single In atom on suspended single-layer 1H-MoS₂ with one V_S in the top face
functional: r2SCAN+rVV10
remark: not checked against measurements
ΔE‡ for downward passage through the sheet, relative to the landing site on the upper face: 6.69 eV
penetration barrier from below, relative to the landing site: 6.24 eV

one Re atom on a free-standing octahedral (1T) PtSe₂ monolayer missing one Se atom from its upper face
functional: rev-vdW-DF2 on r2SCAN+rVV10 geometries
remark: not checked against measurements; from below, a trap on the path costs more to leave
ΔE‡ for downward passage through the sheet, relative to the landing site on the upper face: 1.58 eV
penetration barrier from below, relative to the landing site: 1.28 eV

single Al atom on S-deficient freestanding monolayer 1H-MoS₂, two neighbouring S atoms removed from the top surface
functional: r2SCAN+rVV10
remark: not checked against measurements
ΔE‡ for downward passage through the sheet, relative to the landing site on the upper face: 2.78 eV
penetration barrier from below, relative to the landing site: 2.32 eV

single Sc atom on suspended single-layer 1H-WSe₂ with one V_Se in the top face
functional: RPBE on r2SCAN+rVV10 geometries
remark: not checked against measurements
ΔE‡ for downward passage through the sheet, relative to the landing site on the upper face: 4.46 eV
penetration barrier from below, relative to the landing site: 1.76 eV

single K atom on suspended h-BN monolayer with a tetravacancy centred on one N whose 6 edge atoms are substituted by O
functional: HSE06+rVV10 on r2SCAN+rVV10 geometries
remark: not checked against measurements; leaving the opening costs more
barrier to cross the sheet from its landing position: 0.15 eV

one Ta atom on free-standing monolayer 1H-MoS₂ with O substituting both S atoms of one column
functional: HSE06+rVV10 on r2SCAN+rVV10 geometries
remark: not checked against measurements
barrier to cross the sheet from its landing position: 1.38 eV

single cobalt atom on free-standing graphene with a triple vacancy
functional: RPBE on r2SCAN+rVV10 geometries
remark: not checked against measurements; leaving the opening costs more; this method shows no barrier at that structure
barrier to cross the sheet from its landing position: -0.01 eV

single Al atom on free-standing monolayer 1H-MoSe₂ with a V_MoSe3 vacancy complex (one Mo and three neighbouring Se, cut from the upper face)
functional: r2SCAN+rVV10
remark: not checked against measurements; leaving the opening costs more
ΔE‡ for downward passage through the sheet, relative to the landing site on the upper face: 0.40 eV
penetration barrier from below, relative to the landing site: 0.02 eV